Computed values

Hf3MnN in Cmcm, (110) surface, 9.3 Å film
functional: r2SCAN meta-GGA
remark: doubtful
work function: 3.39 eV